{"compound": "UBr2Cl2", "space_group": "#12", "method": "r2SCAN+rVV10", "remark": "without LO-TO splitting", "top zone-centre optical mode [cm-1]": 276}
{"compound": "K3La(AsO4)2", "space_group": "#4", "method": "DFT-r2SCAN", "remark": "signs depend on the cell's orientation", "Pockels coefficient r22 [pm/V]": 0.85, "Pockels coefficient r12 [pm/V]": -0.46, "Pockels coefficient r32 [pm/V]": 0.24, "Pockels coefficient r52 [pm/V]": 0.22, "Pockels coefficient r41 [pm/V]": 0.21, "Pockels coefficient r43 [pm/V]": 0.12}